First-principles data

## Bi2 S4 Sr1 [Pnma, no. 62]
r2SCAN+rVV10 results
heat of formation: -1.05 eV atom⁻¹

## Cd2 P4 Si1 Sn1 [I-4, no. 82]
r2SCAN+rVV10 results
heat of formation: -0.22 eV atom⁻¹

## aluminum arsenate (AlAsO4) [I4_1md, no. 109]
DFT (r2SCAN) results
heat of formation: -2.15 eV atom⁻¹
experiment: AlAsO4 (P3121): formation enthalpy = -1431.1 kJ/mol (298.15 K)

## HgCd(SeCN)4 [I-4]
DFT (r2SCAN) results
heat of formation: 0.24 eV atom⁻¹

## Cl1 Nb3 O7 [Pnma, no. 62]
DFT (r2SCAN) results
heat of formation: -2.76 eV atom⁻¹

## lead(IV) iodide (PbI4) [R-3m, no. 166]
rev-vdW-DF2 results
heat of formation: -0.28 eV atom⁻¹

## potassium tetrabromoplatinate(II) (K2PtBr4) [P4/mmm, no. 123]
r2SCAN+rVV10 results
heat of formation: -1.27 eV atom⁻¹
experiment: formation enthalpy = -915 kJ/mol, or -1.355 eV/atom (298 K)

## uranyl chloride (UO2Cl2) [Pnma, no. 62]
DFT (r2SCAN) results
heat of formation: -2.62 eV atom⁻¹
experiment: formation enthalpy = -1252 kJ/mol (orthorhombic, 298 K)

## CsHgScSe3 [P21/m]
r2SCAN+rVV10 results
heat of formation: -1.31 eV atom⁻¹

## Hf4H3 [R-3m]
DFT (r2SCAN) results
heat of formation: -0.34 eV atom⁻¹

## Cd1 K2 Sn1 [Cmcm, no. 63]
r2SCAN+rVV10 results
heat of formation: -0.28 eV atom⁻¹

## Ti1 Zn1 Zr2 [P4/mmm, no. 123], no spin
DFT (r2SCAN) results
heat of formation: -0.11 eV atom⁻¹

## Br2 Cl4 Nb1 Rb1 [P-1, no. 2]
DFT (PBEsol) results
heat of formation: -1.39 eV atom⁻¹

## Ge3 S2 Te1 [Pnma, no. 62]
DFT (r2SCAN) results
heat of formation: -0.15 eV atom⁻¹

## perovskite-type CeRh3B
DFT (PBEsol) results
heat of formation: -0.73 eV atom⁻¹

## Ir3 Li1 [Imm2, no. 44]
DFT (r2SCAN) results
heat of formation: -0.20 eV atom⁻¹